Calculated properties

a 7-layer stack of WS2 in AbA BcB CaC AbA BcB CaC AbA stacking, sites lettered from the bottom, anions in capitals
functional: LDA
remark: not checked against measurements
avg. ESP at layer 2 atoms minus avg. ESP at layer 1 atoms (bottom-up numbering): -67.3 mV
avg. ESP at layer 3 atoms minus avg. ESP at layer 2 atoms (bottom-up numbering): -79.1 mV
avg. ESP at layer 4 atoms minus avg. ESP at layer 3 atoms (bottom-up numbering): -78.5 mV
avg. ESP at layer 5 atoms minus avg. ESP at layer 4 atoms (bottom-up numbering): -78.4 mV
avg. ESP at layer 6 atoms minus avg. ESP at layer 5 atoms (bottom-up numbering): -78.6 mV
avg. ESP at layer 7 atoms minus avg. ESP at layer 6 atoms (bottom-up numbering): -91.6 mV

3-layer stack of H-MoTe2 in AbA BcB CaC stacking, sites lettered from the bottom, anions in capitals
functional: optB86b-vdW
remark: not checked against measurements
avg. ESP at layer 2 atoms minus avg. ESP at layer 1 atoms (bottom-up numbering): -46.6 mV
avg. ESP at layer 3 atoms minus avg. ESP at layer 2 atoms (bottom-up numbering): -63.5 mV

5-layer WSe2 with AbA BaB AcA BaB AbA stacking, sites lettered from the bottom, anions in capitals
functional: rev-vdW-DF2 with spin-orbit coupling
remark: not checked against measurements
avg. ESP at layer 2 atoms minus avg. ESP at layer 1 atoms (bottom-up numbering): 8.8 mV
avg. ESP at layer 3 atoms minus avg. ESP at layer 2 atoms (bottom-up numbering): -49.5 mV
avg. ESP at layer 4 atoms minus avg. ESP at layer 3 atoms (bottom-up numbering): 49.5 mV
avg. ESP at layer 5 atoms minus avg. ESP at layer 4 atoms (bottom-up numbering): -8.8 mV

5-layer stack of MoS2 in AbA BcB CbC BcB CaC stacking, sites lettered from the bottom, anions in capitals
functional: optB86b-vdW
remark: not checked against measurements
avg. ESP at layer 2 atoms minus avg. ESP at layer 1 atoms (bottom-up numbering): -50.2 mV
avg. ESP at layer 3 atoms minus avg. ESP at layer 2 atoms (bottom-up numbering): -1.4 mV
avg. ESP at layer 4 atoms minus avg. ESP at layer 3 atoms (bottom-up numbering): 0.0 mV
avg. ESP at layer 5 atoms minus avg. ESP at layer 4 atoms (bottom-up numbering): -64.9 mV